Calculated properties

A Se_O center in ilmenite-type lithium metaniobate (1-in-24 replacement) was studied in DD-r2SCANH, where its calculated width of the largest electronic gap close to EF equals 4.497 eV and its calculated E_gap (HOMO-LUMO) equals 4.497 eV. Experimentally, undoped LiNbO3 (R3c) has a band gap of 4.0 eV (approximate value).
Sc4Ti4SiGe3 (#107) was studied in WC (remark: doubtful: it includes the strain energy of another functional's geometry), where its mixing energy relative to ScTiSi and ScTiGe in the P4/nmm structure equals -0.253 meV/atom.
A neutral V_Co center in Ta2CoAl3 (#194) (36-atom host supercell) was studied in r²SCAN, where its DOS within ~0.4 eV of EF equals 0.675 states/eV per atom.
Within r²SCAN, the Ba2CdAsBi (110) surface (#36) (9.1 Å thin film) is found to have an ionisation energy of 2.63 eV.
Ba2SH2 (#164) was studied in GGA-PBEsol, where its B0 equals 37 GPa.
Within HSE, a Si_P center (8-fold site) in α-tungsten diphosphide (1-in-24 replacement) is found to have a DOS within ~0.4 eV of EF of 0.247 states/eV per atom.
the NaMg2InSe4 (100) surface (#121) (9.4 Å thin film) was studied in PBEsol+D3 (remark: doubtful: it includes the strain energy of another functional's geometry), where its specific surface energy equals 0.80 J m-2.
A C_N center in Mg4VN4 (#215) (dopant: C, 25%) was studied in r2SCAN+rVV10, where its total spin magnetic moment of the cell equals 0.000 μB and its highest spin magnetic moment among all atomic sites equals 0.000 μB.
ScZrZn2 (#63) was studied in BEEF-vdW (remark: doubtful: it includes the strain energy of another functional's geometry), where its formation energy equals -0.31 eV/atom.
A Cr_Fe center (site 4 of 4) in Fe13Ge3 (#221) (dopant: Cr, 3.85%) was studied in r²SCAN (remark: doubtful), where its DOS within ~0.4 eV of EF equals 0.650 states/eV per atom, its electron spin polarization in an energy window around EF equals -39.62 %, its total spin magnetic moment of the cell equals 56.84 μB and its highest spin magnetic moment among all atomic sites equals 2.767 μB.
Within r²SCAN, the CaZnGa3 (100) surface (#107) (6.2 Å thin film) is found to have a specific surface energy of 0.93 J m-2.
Within r2SCAN+D3(BJ), an isolated sheet of boron monoselenide (#42) (2 layers thick) (remark: doubtful: the cell may not be fully relaxed) is found to have an ionisation energy of 5.56 eV.
Within HSE, the TiNb2Mo3 (010) surface (#38) (6.8 Å thin film) (remark: doubtful: it includes the strain energy of another functional's geometry) is found to have a specific surface energy of 2.75 J m-2.
Within HSE, an Al_Zn center in LaAgZn2 (#225) (1-in-16 replacement) is found to have a DOS within ~0.4 eV of EF of 0.374 states/eV per atom.
the Hf4MoPd (101) surface (#123) (9.4 Å thin film) was studied in DFT-LDA, where its DOS within ~0.2 eV of EF equals 1.298 states/eV per atom.
Hf9TiIn2 (#123) was studied in r²SCAN, where its lattice parameter a equals 4.411 Å and its unit-cell parameter c equals 13.23 Å.
Within HSE, the Cs2PdTeO6 (11-20) surface (#164) (9.6 Å thin film) is found to have a calculated bandgap of 3.28 eV.
A neutral Co vacancy in BaMg2LaCo (P4/mmm) (30-atom cell) was studied in GGA-PBEsol, where its DOS within ~0.4 eV of EF equals 0.776 states/eV per atom.
ZnCr2Se4 (#227) was studied in r²SCAN, where its highest spin magnetic moment among all atomic sites equals 3.097 μB. In experiments on it, the ordered moment is 3 μB (for Cr, 4.2 K).
CsRbNa2Cu2P2 (Pm) was studied in DFT-LDA, where its directionally averaged hole effective mass (harmonic mean) equals 1.578 m0.
Within GGA-PBEsol, a Mg_Bi center in eulytite (bismuth orthosilicate) (1-in-8 replacement) is found to have a substitution energy of -0.68 eV.
A neutral N_i center in Ti4P3 (#220) (28-atom host supercell) was studied in BLYP, where its DOS within ~0.4 eV of EF equals 0.688 states/eV per atom.
A (010) film of Nb2C (about 8 Å thick, with Zr for the outermost Nb) was studied in HISS, where its work function φ equals 2.84 eV.
CaAg2Si2 (#69) was studied in HSE, where its cell volume per atom equals 19.2 A^3/atom.